Simulation summary

We ran r²SCAN on CsRb<sub>2</sub>In<sub>6</sub> (P4/mmm, no. 123) and found that its ΔH<sub>f</sub> is -0.23 eV atom⁻¹.
When CoSc<sub>2</sub>ZrO<sub>6</sub> (Ibca, no. 73) is calculated with r²SCAN+U, the ΔH<sub>f</sub> is -3.35 eV atom⁻¹.